| Crystal | Symmetry | System | Functional | Remark | Result |
|---|---|---|---|---|---|
| aqueous reaction Si(NHSiH3)2(NH2)-NHSiH3 + H3PO4 + H3O⁺ (Si–N cleavage, silicon nitride cluster model) | - | associative mechanism, 3 additional explicit waters, preformed etchant complex at 1 mol/L | ωB97M-V/SMD//B3LYP-D4 | this method missed its lab check | reactant-complex free energy at 25 °C, referenced to the free reactants -31.3 kJ mol⁻¹; first transition-state free energy referenced to the reactants at infinite separation (silicon–oxygen bond formation, 25 °C) 8.2 kJ mol⁻¹; ΔG of the first intermediate (adduct) vs. separated reactants at 25 °C -23.9 kJ mol⁻¹; relative Gibbs energy of TS2 (hydrogen transfer, 25 °C, separated reactants as zero) -18.3 kJ mol⁻¹; ΔG of the second intermediate vs. separated reactants (adduct, 25 °C) -46.0 kJ mol⁻¹; ΔG(TS3, Si–N cleavage) vs. separated reactants at 25 °C -29.9 kJ mol⁻¹ |
| reaction H2O2* → 2 OH* on Ir(111) precovered with 1.9 hfac per nm² | - | 1.61 nm² cell, hfac: hexafluoroacetylacetonate | harmonic transition-state theory on rev-vdW-DF2 | this method missed its lab check on clean surfaces' barriers; an adsorbed state may be short-lived; the saddle has no imaginary mode on a rigid slab; the saddle is mainly another motion than the bond's breaking | log10 k_fwd (s⁻¹) at 200 °C 12.3; log10 k_fwd (s⁻¹) at 300 °C 12.3; log10 k_fwd (s⁻¹) at 400 °C 12.3 |
| cubic indium phosphide | F-43m, cubic | magnesium on the indium site paired with an interstitial hydrogen atom, lowest-energy structure taken separately for each charge | HSE06 | - | lowest eigenvalue of the elastic dipole tensor in charge state 0 (positive for lattice expansion) 3.5 eV; intermediate eigenvalue of the elastic dipole tensor in charge state 0 (positive for lattice expansion) 3.5 eV; highest principal component of the elastic dipole tensor, P_max (charge state 0, positive for expansion of the host) 4.4 eV |
| a shorted capacitor of polar (Pca21) Hf0.5Zr0.5O2 (001) on Ti-ended TiN(111) and under Nb-ended NbN(111) | - | 8 cation planes thick, ordered alloy, rock-salt TiN and rock-salt NbN strained to fit the film, abrupt single-domain model, polarization counted from cubic fluorite | PBEsol on r2SCAN+rVV10 geometries | not checked against measurements; an electrode reconstructed | areal energy difference ΔE/A (polarised up minus polarised down) -0.37 J m⁻² |
| cubic hafnium carbide | Fm-3m, cubic | vacancy-mediated manganese diffusion, on the Hf sublattice, in a pair with one Hf vacancy | r2SCAN | not checked against measurements; a lower path may be missing; activation energies built on it missed their lab check | barrier to long-range 3D migration 5.04 eV; highest saddle-point energy for solute jumps, relative to the most stable solute–vacancy pair 4.29 eV |
| first transition state in the aqueous cleavage of the Si-C bond of Si(CH3)(OH)2-CH3 (a cluster model of a low-k organosilicate) by acid hydrolysis with H3O⁺ | - | 3 further explicit waters, etchant at 1 mol/L, dissociative path; at this point: Si-C breaks and H transfer | ωB97M-V/SMD//B3LYP-D4 | - | Si-C Wiberg bond order (bond to the leaving group) 0.46; intrinsic atomic orbital (IAO) charge on the Si center 1.78 e; leaving C atom charge (IAO) -0.92 e |
| cubic Sc-Al compound ScAl | Pm-3m, cubic | Cu in solid solution, chemical-potential range limited by precipitation of the pure elements or by vacancies forming spontaneously, without other compounds as competing phases | optB86b-vdW on r2SCAN geometries | the same calculation in r2SCAN missed its lab check; may not be converged with the cell's size; this route is in doubt | activation energy for Sc-vacancy-mediated diffusion at equilibrium under Sc-rich conditions, referenced to the most stable site 4.05 eV; equilibrium activation energy for diffusion by the Sc vacancy mechanism, relative to its most stable site (Al-rich limit) 1.70 eV |
| zinc-blende GaAs | F-43m | Na on Ga's site, net spin 0 μB at charge 0 and 1 μB at charge -1 | HISS | the spin is unsure; may be a broken-symmetry spin state; this method missed its lab check | charge-state transition level (0/-1) referenced to the VBM 0.32 eV; charge-state transition level (0/-1) under the CBM 1.40 eV |
| ordered Hf0.5Zr0.5O2 | Pc, monoclinic | magnesium on the hafnium site paired with yttrium on the hafnium site, polar orthorhombic phase, Hf and Zr in alternate (001) planes, charge 0, spin 1/2, about C1 symmetry, nucleus: Y with 7 O at 2.14 to 3.00 Å, part of the defect, 4.48 Å from the atom with the most spin | r2SCAN on HSE06 geometries | a lower, rearranged state exists | net unpaired spin inside the atomic Voronoi polyhedron 0.000 electrons |
| amorphous In2O3 | - | O atom (neighbours In at 2.06 Å (which has 5 O), In at 2.12 Å (6 O), In at 2.15 Å (6 O); 3.86 Å from the defect) at an O vacancy (charge +2; the missing O was bonded to 4 In; nearest metals In at 2.1 Å, In at 2.1 Å, In at 2.6 Å, In at 3.0 Å and In at 3.5 Å), 1 eV broadening, energy scale calibrated to ZnO's measured peak | r2SCAN with a full core hole | such values missed their lab check; a learned potential made the glass | E_onset (O K-edge, σ = 0.25 Mb) 531.15 eV; E_centroid (O K-edge XAS, 528–548 eV) 538.34 eV; O K-edge XANES peak energy (peak 1 of 3) 533.1 eV; energy position of oxygen K-edge XANES peak 2 of 3 535.5 eV; energy of the 3rd of 3 peaks in the O K-edge XAS spectrum 538.4 eV |
| H elimination from adsorbed CH4 to adsorbed CH3 on Al-terminated Al3Ti(110) already carrying 8.6 CH3/nm² | - | in-plane cell area 1.4 nm² | rev-vdW-DF2 | the layer has a lower arrangement that the search missed; the surface itself rearranges; counts from the reactant's rearranged layer; the top may be too high, as its layer is in a higher form than the reactant's; the layer is metastable | r(C···H) of the scissile bond in the transition structure 1.56 angstrom; absolute value of the transition-state imaginary frequency, frozen slab 1370 cm^-1; ΔZPE‡ (forward) -0.11 eV |
| bare, unpassivated (-111) surface of the monoclinic polymorph of HfO2 | - | C atom (in C2F3O2; bonded to 3 F and C) of reacted CF3COOH (split into C2F3O2 (on Hf) and H (on O)), θ = 0.76 nm⁻² | HSE06 ΔSCF on r2SCAN+rVV10 geometries | its lab check passed, but had no case like this; other products may be lower | C 1s core ionization energy (relative to the vacuum level of the surface with no adsorbate, calibrated using one experimental peak) 297.81 eV |
| CH3OH* dissociation to CH3O* + H* on CH2CHCHCH2/Mo(110) with 1.8 CH2CHCHCH2 species/nm² | - | in-plane cell area 1.12 nm² | optB88-vdW//rev-vdW-DF2 | the same calculation in rev-vdW-DF2 missed its lab check on clean surfaces' barriers; the layer has a lower arrangement that the search missed | activation energy (Ea) relative to the adsorbed reactant state 0.15 eV; reverse activation energy relative to the separately adsorbed products 1.83 eV; ΔEa,app (covered − clean), with gas-phase reference states -0.02 eV |
| V_O in amorphous In-Sb-O (In:Sb = 5:1 at. ratio) | - | site-averaged, Fermi level at the conduction band minimum (n-type limit), ½O2 reference | HISS | a learned potential made the glass; not checked against measurements; some of its traps are shallow in r2SCAN, and may ionise in a larger cell; at some sites another trap is over 1 eV lower | charged-state formation energy (q = 0) 3.51 eV |
| amorphous indium gallium zinc oxide with an atomic ratio of In:Ga:Zn = 2:3:1 | - | O atom (bonded to 2 In and 2 Ga; to 1 In and 2 Ga without the defect; 2.94 Å from the defect) at interstitial H (charge -1; as H on metal; nearest metals In at 1.7 Å, In at 3.0 Å, Ga at 3.1 Å, Ga at 3.3 Å and Ga at 3.6 Å) | HSE06 on r2SCAN geometries | such values missed their lab check; a learned potential made the glass; usually not the lowest form at this charge; the sign means little, as η is near 1 | ¹⁷O quadrupolar coupling constant C_Q 3.09 MHz |
| gaseous CrO2I2 | - | name: diiododioxochromium | r2SCAN-D4//ωB97X-D3(BJ) | not checked against measurements; the double hybrid and the other functionals disagree; this method's vertical and adiabatic electronic energies are in an impossible order, so at least one is poor | vertical ionisation energy (VIE) 9.57 eV; adiabatic ionization energy (AIE) including structural rearrangement of the cation 10.10 eV |